First-principles data

Within HSE, BiBa6P3 (space group P2_1/m) is found to have an electron complexity factor (HSE06) of 1.8, an effective mass m* of electrons along the axis of smallest mass from the HSE06 hybrid functional of 0.31 m0, a m_e* (HSE06, heaviest direction) of 0.74 m0, a minimum vertical separation between the two lowest conduction bands near the CBM (HSE06) of 0.01 eV, an assured Fermi surface complexity factor for electrons from HSE06 of 1.6 and an assured electron density-of-states effective mass (HSE06) of 0.69 m0. SrP3 (space group C2/m) was studied in HSE, where its electron complexity factor (HSE06) equals 1.6, its effective mass m* of electrons along the axis of smallest mass from the HSE06 hybrid functional equals 0.20 m0, its m_e* (HSE06, heaviest direction) equals 1.31 m0, its minimum vertical separation between the two lowest conduction bands near the CBM (HSE06) equals 0.48 eV, its assured Fermi surface complexity factor for electrons from HSE06 equals 1.6 and its assured electron density-of-states effective mass (HSE06) equals 0.54 m0. In2CdGeN4 (space group I-42m) was studied in HSE, where its electron complexity factor (HSE06) equals 0.9, its effective mass m* of electrons along the axis of smallest mass from the HSE06 hybrid functional equals 0.11 m0, its m_e* (HSE06, heaviest direction) equals 0.13 m0, its minimum vertical separation between the two lowest conduction bands near the CBM (HSE06) equals 2.85 eV, its assured Fermi surface complexity factor for electrons from HSE06 equals 0.9 and its assured electron density-of-states effective mass (HSE06) equals 0.11 m0. Zn4MgSe5 (space group P3m1) was studied in HSE, where its electron complexity factor (HSE06) equals 1, its effective mass m* of electrons along the axis of smallest mass from the HSE06 hybrid functional equals 0.15 m0, its m_e* (HSE06, heaviest direction) equals 0.16 m0, its minimum vertical separation between the two lowest conduction bands near the CBM (HSE06) equals 0.26 eV, its assured Fermi surface complexity factor for electrons from HSE06 equals 1 and its assured electron density-of-states effective mass (HSE06) equals 0.15 m0.